Compound	Space group	Method	Result
Al4AgSr2Si3	P-4m2	DFT-r2SCAN	avg. Bader vol. (Sr) 19.0 Å3; avg. Bader vol. (Ag) 27.4 Å3; avg. Bader vol. (Al) 11.3 Å3; avg. Bader vol. (Si) 32.4 Å3
Ir2VTa5	P-4m2	DFT-r2SCAN	imaginary part of the interband dielectric function at 0.5 eV 95; imaginary part of the interband dielectric function at 0.75 eV 64; imaginary part of the interband dielectric function at 1 eV 58; imaginary part of the interband dielectric function at 1.25 eV 37; imaginary part of the interband dielectric function at 1.5 eV 40; imaginary part of the interband dielectric function at 2 eV 39
C10H12F6O6	P2_1/c	r²SCAN+rVV10	cell volume per atom 9.0 A^3/atom
TlEr	Pm-3m	DFT-r2SCAN	Fermi-level density of states g(EF) in the presence of SOC 0.73 per eV per atom
Ba4Ir3Ag	Pm	DFT-r2SCAN	imaginary part of the interband dielectric function at 3 eV 12; imaginary part of the interband dielectric function at 5 eV 5.2
BaAg2ZrF8	P2/m	DFT-r2SCAN	energy above the hull (EAH) 98 meV per atom; E_coh 4.78 eV atom⁻¹; density ρ 5.10 g cm⁻³
YBi3V4O16	C222	DFT-r2SCAN	m*_DOS (electrons) 8.3 m₀; 300 K effective density of conduction-band states NC 6e+20 cm⁻³; energy separation to the next conduction band 0.06 eV; effective hole mass 1.7 m₀; DOS effective mass m*_DOS (holes) 3.5 m₀; effective density of states at the valence band edge at 300 K 1.6e+20 cm⁻³
SnFeSr2O6	P4/mmm	r²SCAN+U	color coordinate L* 42; redness (a*) 4; b* value -11; C*ab 11